DFT results

PbSnSeTe (space group P4/mmm), -1% biaxial strain in the (001) plane / DFT-PBE / strain energy per atom: 2.503 meV atom⁻¹ / average in-plane stress (tensile positive): -1.249 GPa
Hf6CN3 (space group Pm), +0.75% biaxial strain in the (100) plane / PET-OMAD-S (machine-learned potential) / strain energy per atom: 2.068 meV atom⁻¹ / average in-plane stress (tensile positive): 3.130 GPa
fluorite CdF2 (space group Fm-3m), -1.2% biaxial strain in the (001) plane / DFT-PBEsol / strain energy per atom: 2.367 meV atom⁻¹ / average in-plane stress (tensile positive): -2.429 GPa
Sr3Ru2SnO9 (space group Cmmm), +1.5% biaxial strain in the (001) plane / MACE-MPA-0 (machine-learned potential) / strain energy per atom: 4.378 meV atom⁻¹ / average in-plane stress (tensile positive): 3.472 GPa
wurtzite CdS, -0.8% (0001) biaxial strain / DFT (LDA) / strain energy per atom: 0.974 meV atom⁻¹ / average in-plane stress (tensile positive): -0.801 GPa
orthorhombic SiO2 (space group C2221), +2% (001) biaxial strain / DFT-PBE / strain energy per atom: 2.548 meV atom⁻¹ / average in-plane stress (tensile positive): 1.247 GPa
orthorhombic W2ReO9 (space group Cmmm), +1.5% strain along [100], no Poisson relaxation / PET-OMAD-S (machine-learned potential) / strain energy per atom: 3.707 meV atom⁻¹ / σ_uniaxial (tensile > 0): 5.770 GPa
orthorhombic La3NbO7 (space group Cmcm), +3% (001) biaxial strain / PET-OMat-S+D3(BJ) (machine-learned potential) / strain energy per atom: 19.64 meV atom⁻¹ / average in-plane stress (tensile positive): 6.661 GPa
monoclinic YSc4In2N7 (space group Cm), uniaxial strain ε = +3.6% along [010] / MACE-MPA-0+D3(BJ) (machine-learned potential) / strain energy per atom: 15.31 meV atom⁻¹ / σ_uniaxial (tensile > 0): 10.98 GPa
V6SnGe (space group Pm-3), +3% biaxial strain in the (001) plane / SevenNet-0 (machine-learned potential) / strain energy per atom: 14.54 meV atom⁻¹ / average in-plane stress (tensile positive): 5.686 GPa
tetragonal Pb2ZrSnO6 (space group I4mm), +0.5% (001) biaxial strain / MACE-MPA-0 (machine-learned potential) / strain energy per atom: 0.489 meV atom⁻¹ / average in-plane stress (tensile positive): 1.070 GPa
hexagonal LiBaBi (space group P-62m), uniaxial strain ε = -1% along [0001] / PBE+D3(BJ) / strain energy per atom: 0.503 meV atom⁻¹ / σ_uniaxial (tensile > 0): -0.476 GPa
monoclinic NaLaScNbO6 (space group C2/m), uniaxial strain ε = +2% along [100] / DFT-PBEsol / strain energy per atom: 3.344 meV atom⁻¹ / σ_uniaxial (tensile > 0): 4.397 GPa
rhombohedral BiSb3Te6 (space group R3m), -0.5% (0001) biaxial strain / SevenNet-0+D3(BJ) (machine-learned potential) / strain energy per atom: 0.233 meV atom⁻¹ / average in-plane stress (tensile positive): -0.241 GPa
orthorhombic Ta2O5 (space group Cmmm), uniaxial strain ε = -2% along [010] / DFT-PBE / strain energy per atom: 4.679 meV atom⁻¹ / σ_uniaxial (tensile > 0): -5.385 GPa
orthorhombic Ti3Mn3InSb (space group Amm2), +0.8% (001) biaxial strain / PET-OMat-S (machine-learned potential) / strain energy per atom: 1.094 meV atom⁻¹ / average in-plane stress (tensile positive): 1.324 GPa
MgO (space group Fm-3m), +1.5% biaxial strain in the (111) plane / DFT (LDA) / strain energy per atom: 5.084 meV atom⁻¹ / average in-plane stress (tensile positive): 5.922 GPa
cubic CoNi3Si8 (space group Pm-3m), -0.75% (001) biaxial strain / DFT-PBEsol / strain energy per atom: 1.034 meV atom⁻¹ / average in-plane stress (tensile positive): -1.636 GPa
hexagonal HfTaNb2C4 (space group P-6m2), -2.25% strain along [0001], no Poisson relaxation / SevenNet-0 (machine-learned potential) / strain energy per atom: 14.04 meV atom⁻¹ / σ_uniaxial (tensile > 0): -15.36 GPa
monoclinic Ru2GeSi (space group P21), uniaxial strain ε = +3% along [100] / DFT-PBEsol / strain energy per atom: 5.935 meV atom⁻¹ / σ_uniaxial (tensile > 0): 4.668 GPa
orthorhombic Li2HgGeO4 (space group C2221), uniaxial strain ε = -1.5% along [010] / DFT-PBEsol / strain energy per atom: 0.680 meV atom⁻¹ / σ_uniaxial (tensile > 0): -1.110 GPa
orthorhombic FeCo5Pt6 (space group Cmmm), +3% biaxial strain parallel to (001), zero out-of-plane strain / EAM (force field) / strain energy per atom: 35.44 meV atom⁻¹ / average in-plane stress (tensile positive): 14.03 GPa
cubic AlF3 (space group Pm-3m), +0.75% (111) biaxial strain / DFT-PBEsol / strain energy per atom: 0.606 meV atom⁻¹ / average in-plane stress (tensile positive): 1.536 GPa
tetragonal Ge3Si (space group P-4m2), under +4.5% shear between [100] and [001] / vdW-DF / strain energy per atom: 8.474 meV atom⁻¹ / shearing stress (τ): 2.430 GPa
monoclinic Hf3Zr3N4O6 (space group Cm), uniaxial strain ε = +2% along [010] / PET-MAD-S 1.6 (machine-learned potential) / strain energy per atom: 3.432 meV atom⁻¹ / σ_uniaxial (tensile > 0): 3.921 GPa
rhombohedral Mo3Cr3Si2 (space group R32), uniaxial strain ε = -3% along [0001] / CHGNet 0.3.0 (machine-learned potential) / strain energy per atom: 6.211 meV atom⁻¹ / σ_uniaxial (tensile > 0): -4.490 GPa
rhombohedral Ge7Si (space group R3), under +0.75% shear between [0001] and [1-100] / PET-MAD-S 1.6 (machine-learned potential) / strain energy per atom: 0.166 meV atom⁻¹ / shearing stress (τ): 0.360 GPa
tetragonal InYAl2N4 (space group P-42m), +1.5% (110) biaxial strain / PET-OMAD-S (machine-learned potential) / strain energy per atom: 5.214 meV atom⁻¹ / average in-plane stress (tensile positive): 4.168 GPa
tetragonal LaPd2Sb2 (space group P4/nmm), under +1.12% shear between [110] and [001] / PET-OMAD-S (machine-learned potential) (remark: doubtful: the cells may differ in a second way, such as a distortion that only some of them made, so their differences needn't come from the stated change) / strain energy per atom: -0.690 meV atom⁻¹ / shearing stress (τ): 0.423 GPa
orthorhombic Ba2Fe4P3Br3 (space group Amm2), +3% strain along [100], no Poisson relaxation / PET-OMat-S (machine-learned potential) / strain energy per atom: 4.366 meV atom⁻¹ / σ_uniaxial (tensile > 0): 1.833 GPa
MgZn2O3 (space group I-4m2), +1% biaxial strain in the (100) plane, other dimensions held / DFT-PBE / strain energy per atom: 2.174 meV atom⁻¹ / average in-plane stress (tensile positive): 2.724 GPa
InGa2N3 (space group P3m1), +2% biaxial strain in the (0001) plane / DFT-PBEsol / strain energy per atom: 9.326 meV atom⁻¹ / average in-plane stress (tensile positive): 6.203 GPa